First-principles data

Formula  Case  Functional  Remark  Result
S substituting for one Ti atom at a depth of 3.8 Å in Si/Ti-terminated Ti5Si3(0001)  -  RPBE on rescaled rev-vdW-DF2 geometries  the same calculation in rev-vdW-DF2 missed its lab check on pure metals  formation energy of substitutional S on the Ti site relative to H2S(g) − H2(g) and Ti(s) 2.91 eV
Zr substituting for one Co atom at a depth of 4.1 Å in Al/Co-terminated CoAl(110)  -  r2SCAN+rVV10 on rescaled rev-vdW-DF2 geometries  the same calculation in rev-vdW-DF2 missed its lab check on pure metals; the slab may have a lower magnetic state  Zr-for-Co substitutional energy E_subst (reference states: pure solid Zr, pure ferromagnetic solid Co) 3.17 eV
Ag_Ru in Ru(10-11) (site depth 0.3 Å)  -  r2SCAN+rVV10 on rescaled rev-vdW-DF2 geometries  the same calculation in rev-vdW-DF2 missed its lab check on pure metals  substitutional formation energy E_form (Ag supplied by solid silver, Ru removed to solid ruthenium) 0.30 eV; segregation energy E_seg with respect to the same type of site at a depth of 4.4 Å (negative if this site is favoured) -1.54 eV
Cu substituting for one Ti atom at a depth of 5.1 Å in Si/Ti-terminated TiSi(210)  b shortest, a longest axis (b < c < a)  RPBE on rescaled rev-vdW-DF2 geometries  the same calculation in rev-vdW-DF2 missed its lab check on pure metals  substitutional formation energy E_form (Cu supplied by solid copper, Ti removed to solid titanium) 2.75 eV
Ni at one outermost-plane N site of the N-terminated ε-TaN(10-11) slab  -  BEEF-vdW on rescaled rev-vdW-DF2 geometries  the same calculation in rev-vdW-DF2 missed its lab check on pure metals  substitution energy (Ni taken from ferromagnetic solid Ni, N returned to gaseous NH3 minus 3/2 H2) 1.99 eV; segregation energy E_seg with respect to the same type of site at a depth of 4.8 Å (negative if this site is favoured) -3.37 eV
Sb substituting for one Ti atom 1.0 Å beneath the Si-terminated (021) surface of C49-TiSi2  axes a < c < b, Sb relaxes off the site  r2SCAN+rVV10 on rescaled rev-vdW-DF2 geometries  the same calculation in rev-vdW-DF2 missed its lab check on pure metals; the real surface would probably be partly covered by its own adatoms; metastable, as the impurity lies lower away from the site  energy change on replacing one titanium atom with antimony drawn from gaseous SbH3 less 3/2 H2, the removed atom going to solid titanium 1.14 eV
Si-terminated NbSi2(10-12) slab with Sc substituted at one Si site 1.9 Å below the surface  -  r2SCAN+rVV10 on rescaled rev-vdW-DF2 geometries  the same calculation in rev-vdW-DF2 missed its lab check on pure metals  substitutional formation energy E_form (Sc supplied by solid scandium, Si removed to solid silicon) 1.53 eV; segregation energy E_seg with respect to the same type of site at a depth of 4.1 Å (negative if this site is favoured) 0.22 eV
Ti in place of one N atom 2.1 Å below the TiN(100) surface  Ti relaxes off the site  BEEF-vdW on rescaled rev-vdW-DF2 geometries  the same calculation in rev-vdW-DF2 missed its lab check on pure metals; metastable, as a structure with a displaced host atom lies over 1 eV lower  substitutional formation energy of Ti on the N site relative to bulk Ti and NH3(g) − 3/2 H2 8.71 eV